First-principles data

Formula	Space group	Case	Functional	Remark	Maximum stable charge state [e]	Lowest stable charge state [e]
zinc-blende boron monophosphide	F-43m, No. 216	phosphorus-site chlorine	HSE06	a further charge may be stable	2	0.00